Within RPBE//rev-vdW-DF2, the reaction Ti(C6H6)2* → Ti(cyclo[CCHCHCHCHCH])(C6H6)* + H* on Si-terminated C54-TiSi2(111) is found to have a transition-state energy referenced to the vapour-phase reactant of 0.99 eV.
interstitial H in a stack of orthorhombic Hf0.5Zr0.5O2 between TiN(111) electrodes with 5.6 more O per nm² (interface 2, 2.2 Å from the electrode's surface plane, 6.3×10¹³ /cm²) was studied in LAK (remark: one site in one model), where its defect-to-electrode electron transfer (Bader charge analysis) equals -0.38 and its Bader effective charge of the H atom (negative = electrons gained) equals -0.54 e.
Within ωB97X-D3(BJ), gaseous AlH(NEt2) (name: (diethylamido)hydridoaluminium) is found to have a zero point energy (ZPE) of 3.973 eV.
The reaction Hf(NMe2)4 → Hf(NMe2)3* + NMe2* (Hf(NMe2)4 = tetrakis(dimethylamido)hafnium) at a full inhibitor layer of (dimethylamino)trimethylsilane (bound by SiMe3(NMe2) → SiC5H14N* + ½ H2; 2.0 per nm²) on bare Co(0001) (1.47 nm² cell, gas at 10 Pa) was studied in transition-state theory on optB88-vdW//r2SCAN+rVV10 (remark: not checked against measurements; a structure isn't fully relaxed; from a constrained structure, not a true saddle; the final products' energy is unknown; the inhibitors move aside, over an unknown barrier; with estimated vibrations), where its log10 of the net rate per site in s⁻¹ at 150 °C, ignoring competing reactions equals -20.9, its log10 of the net rate per site in s⁻¹ at 250 °C, ignoring competing reactions equals -17.9 and its log10 of the net rate per site in s⁻¹ at 350 °C, ignoring competing reactions equals -15.9.
A Ga atom (with a share of the trapped electrons; neighbours O at 1.88, 1.90 and 1.96 Å; nearest metal Zn at 2.51 Å; 1.62 Å from the defect) at an O vacancy (charge 0; the missing O was bonded to 2 In, 1 Ga and 1 Zn; nearest metals Ga at 1.6 Å, Zn at 1.7 Å, In at 2.5 Å, In at 3.2 Å and Ga at 3.8 Å) in underdense amorphous InGaZnO4 of density 5.24 g/cm³ was studied in LAK on r2SCAN geometries (remark: such values missed their lab check; a learned potential made the glass), where its ⁷¹Ga C_Q equals -21.6 MHz and its quadrupolar asymmetry equals 0.57.
Within DFT (r2SCAN), polar o-HfO2 with 6.25% of the cations replaced by Al and 1.56% of the O sites left vacant as compensation ((111) thin film under 0% biaxial strain, one quasirandom Hf30Al2O63 supercell) (remark: not checked against measurements) is found to have a cell length a of 5.250 Å, a lattice constant b of 5.009 Å and a unit-cell edge c of 5.038 Å.
Within r2SCAN+rVV10, polar orthorhombic (Pca21) Hf0.5Zr0.5O2 with Be on 3.12% of the cation sites and compensating vacancies on 1.56% of the O sites ((001) film at 0% biaxial strain, one quasi-random Zr16Hf15BeO63 cell) is found to have a volume per cation of 33.56 Å^3, a mean displacement of the anions along the polar axis from the cubic fluorite positions of 0.235 Å and an in-plane film stress, averaged over the two in-plane directions (tensile > 0) of 0.0 GPa.
Within PBEsol (partly with r2SCAN force constants) + T-matrix and Boltzmann transport, interstitial Cu in alpha-Al2O3 (R-3c) (charge +1, no free-carrier scattering, 1e20 defects/cm³, averaged over directions) (remark: the same calculation in r2SCAN missed its lab check on dopants that give free carriers; the defect's scattering is probably a little low; rough, as an atom is too loosely held to be harmonic) is found to have a lattice thermal conductivity (T = 300 K, boundary mean free path Λ_b = 20 nm) of 10.6 W/m·K, a lattice thermal conductivity (T = 300 K, boundary mean free path Λ_b = 100 nm) of 16.7 W/m·K and a lattice thermal conductivity (T = 300 K, boundary mean free path Λ_b = 1000 nm) of 24.2 W/m·K.
Within HSE06 on r2SCAN geometries, an O atom (neighbours Ga at 1.81 Å (which has 3 O), Zn at 1.94 Å (4 O), Zn at 2.02 Å (4 O); 2.66 Å from the defect) at an O vacancy (charge +1; the missing O was bonded to 2 Ga and 1 Zn; nearest metals Ga at 1.4 Å, Ga at 1.7 Å, Zn at 2.6 Å, Zn at 3.1 Å and Zn at 3.2 Å) in a-GaZnO (Ga:Zn = 1:5) (remark: not checked against measurements; a learned potential made the glass; the structure isn't a minimum in HSE06; this form is never the stable one in HSE06) is found to have a one-third of the trace of the ¹⁷O hyperfine tensor of -36.4 MHz, a ¹⁷O HFC tensor principal value of least magnitude of -16.9 MHz, an intermediate-magnitude principal component of the oxygen-17 hyperfine interaction of -17.3 MHz and a ¹⁷O HFC tensor principal value of greatest magnitude of -75.0 MHz.
The reaction O-H* + AlMe3 → O-AlMe2* + CH4 (first ligand exchange) on a-Ta2O5 with 4.7 OH/nm² (1.27 nm² simulation cell) was studied in transition-state theory on ωB97M-V//r2SCAN+rVV10 (remark: r2SCAN+rVV10 missed its lab check on barriers; one patch of a glass that a learned potential made), where its log₁₀ of the first-order rate constant for reaction from the adsorbed state, in s⁻¹, at 100 °C equals 7.6, its log₁₀ of the first-order rate constant for reaction from the adsorbed state, in s⁻¹, at 200 °C equals 8.6, its log₁₀ of the first-order rate constant for reaction from the adsorbed state, in s⁻¹, at 300 °C equals 9.2 and its log₁₀ of the first-order rate constant for reaction from the adsorbed state, in s⁻¹, at 400 °C equals 9.6.
a (100) superlattice of rutile TiO2 and ZrO2 (2 and 2 cation planes in turn, stress-free, space group Pc, the ideal rutile cell's axes) was studied in PBEsol on r2SCAN+rVV10 geometries (remark: not checked against measurements), where its mean Born effective charge Z*_aa of Ti equals 5.29 e, its bb component of the Born effective charge tensor averaged over Ti sites equals 5.96 e, its mean cc component of the Born effective charge tensor of Ti equals 5.99 e, its mean Born effective charge Z*_aa of Zr equals 6.27 e, its bb component of the Born effective charge tensor averaged over Zr sites equals 5.71 e and its mean cc component of the Born effective charge tensor of Zr equals 6.49 e.
An O atom (bonded to 3 In and 1 Ga; 3.22 Å from the defect) at an O vacancy (charge +2; the missing O was bonded to 1 In and 2 Ga; nearest metals Ga at 2.1 Å, In at 2.4 Å, Ga at 2.6 Å, In at 3.3 Å and In at 3.3 Å) in a-InGaO (In:Ga = 2:1) was studied in DFT (r2SCAN) (remark: such values missed their lab check; a learned potential made the glass), where its ¹⁷O quadrupole coupling constant (C_Q) equals -2.08 MHz and its quadrupolar asymmetry equals 0.66.
An O atom (bonded to 3 In and 1 Zn at 2.00 to 2.27 Å) in a-InGaZnO (In:Ga:Zn = 5:1:6) (melt-quench model no. 1, without defects) was studied in r2SCAN with semicore states (remark: such values missed their lab check; a learned potential made the glass), where its ¹⁷O quadrupole coupling constant (C_Q) equals 1.75 MHz.
RuAl (Pm-3m, no. 221) ((110)[001] shear test under a steady hydrostatic tensile preload of 2 GPa, otherwise free to deform, stress and strain zeroed after preloading) was studied in RPBE, where its shear stress based on instantaneous area at a shear strain γ of 1.4% equals 1.61 GPa, its shear stress based on instantaneous area at a shear strain γ of 3.5% equals 3.99 GPa, its shear stress based on instantaneous area at a shear strain γ of 7% equals 7.70 GPa, its shear stress based on instantaneous area at a shear strain γ of 10.5% equals 10.9 GPa, its shear stress based on instantaneous area at a shear strain γ of 14% equals 13.2 GPa and its shear stress based on instantaneous area at a shear strain γ of 17.5% equals 14.8 GPa.
atomic Ir adsorbed on Ir(111) was studied in r2SCAN+rVV10//rev-vdW-DF2 (remark: the same calculation in rev-vdW-DF2 missed its lab check), where its ΔE_form vs. Ir(s) equals 1.93 eV.
Within HSE06 ΔSCF on r2SCAN+rVV10 geometries, a C atom (in C13H17HfO; bonded to 3 H and O) of the adsorbed product of the step O-H* + Hf(MeCp)2Me(OMe) → O-Hf(MeCp)2(OMe)* + CH4 on OH-terminated m-HfO2(-111) (terminal OH: 2.3 nm⁻², bridging OH: 2.3 nm⁻²) (surface coverage 0.76 nm⁻²) (remark: its lab check passed, but had no case like this; the product may have lower forms) is found to have a C 1s binding energy (referenced to the vacuum level of the adsorbate-free surface, calibrated to one measured line) of 291.34 eV.
amorphous indium gallium zinc oxide (In:Ga:Zn = 1:3:2 in atomic ratio) with interstitial hydrogen (N = 168 atoms, sample 4, E_F − E_CBM = 0, with respect to ½H2) was studied in DFT (r2SCAN) (remark: a learned potential made the glass; not checked against measurements), where its minimum formation energy among the sites for charge +1 equals -0.95 eV, its defect formation energy at the lowest-energy site (q = -1, only the hydride counted for q = -1) equals 0.69 eV and its ΔE_f of OH adjacent to two trapped electrons at its lowest-energy site (q = -1) equals 0.00 eV.
A pair made of a substitutional phosphorus impurity at the silicon site and a vacancy on the nitrogen sublattice in β-Si3N4 (P6_3/m, no. 176) (charge -1, spin 1/2, on the N site with 3 Si at a mean 1.74 Å, about C1 symmetry, nucleus: Si with 3 N at 1.80 to 1.81 Å, 2.69 Å from the atom with the most spin) was studied in PBEsol on HSE06 geometries (remark: this charge is never the stable one), where its atomic spin population (Voronoi partitioning) equals 0.190 electrons.
Within DFT-PBEsol, a single Rh adatom on Rh(111) at an Cl coverage of 0.25 ML (remark: the same calculation in r2SCAN+rVV10 missed its lab check on metal adatoms; the added element's arrangement is assumed) is found to have an E_ad, free-atom reference (negative for exothermic adsorption) of -5.183 eV.
a free pair of neutral cesium atoms (interaction energy as a fraction of the bare internuclear repulsion, lowest state identified) was studied in scalar-relativistic r2SCAN (remark: not checked against measurements), where its screening function Φ(R = 1.4 Å) equals 0.00314, its screening function Φ(R = 1.5 Å) equals 0.00249, its screening function Φ(R = 1.6 Å) equals 0.00199, its screening function Φ(R = 1.8 Å) equals 0.00123, its screening function Φ(R = 2 Å) equals 0.000753 and its screening function Φ(R = 2.2 Å) equals 0.000461.
An unsupported 1.29-nm-thick nanosheet with (100) faces, made of NiAl (Pm-3m, no. 221) (9-atomic-layer slab, Al termination on both surfaces, ordered H overlayer adsorbed on the upper one at a coverage of 6.1 atoms/nm²) was studied in DFT (r2SCAN), where its z(H) − z(highest film atom) equals 1.60 Å and its minimum distance between adsorbed H and its nearest Al neighbor equals 1.60 Å.
the second transition state in the aqueous cleavage of the Si-Si bond of Si(SiH3)2(OH)-SiH3 (a cluster model of silicon) by HF (6 further explicit waters, etchant at 1 mol/L, associative path; at this point: Si-Si breaks) was studied in ωB97M-V/SMD//B3LYP-D4, where its Wiberg bond index (WBI) for the Si-Si bond to the departing group equals 0.07, its IAO-derived charge of the silicon center equals 1.10 e and its q_IAO(leaving Si) equals -0.27 e.
a single Pt adatom on clean tetragonal W2N(001) (β-Mo2N structure) was studied in transition-state theory on RPBE with rev-vdW-DF2's prefactor (remark: the same calculation in r2SCAN+rVV10 missed its lab check on barriers; the surface is metastable, as it has a lower form), where its per-path rate constant for hopping in the direction with the second-lowest barrier at 25 °C equals 1.3e-15 s⁻¹, its per-path rate constant for hopping in the direction with the second-lowest barrier at 100 °C equals 4.1e-10 s⁻¹, its per-path rate constant for hopping in the direction with the second-lowest barrier at 250 °C equals 0.00074 s⁻¹ and its per-path rate constant for hopping in the direction with the second-lowest barrier at 400 °C equals 2.2 s⁻¹.
The etch step (*Si)GeF3 + HF(g) + H2O(g) → *SiH + GeF4(g) + H2O(g) (HF breaking the last Ge-Si back bond, with H2O as the proton's relay) on Si(111), with one H on each top Si atom (1.15 nm² cell) was studied in transition-state theory on RPBE//r2SCAN+rVV10 (remark: r2SCAN+rVV10 missed its lab check on barriers), where its log10 of the first-order rate constant in s⁻¹ for reaction of the adsorbed reactant at 25 °C equals -25.7 and its log10 of the first-order rate constant in s⁻¹ for reaction of the adsorbed reactant at 250 °C equals -9.9.